Calculated properties

Formula; Case; Theory; Remark; Shortest bond from adsorbate Co to surface Cu [Å]
bis(N,N'-diisopropylacetamidinato)cobalt adsorbed on bare Cu(111); coverage 0.67 per nm², intact; rev-vdW-DF2; partly dissociated, with a bond stretched by over 18%; 2.47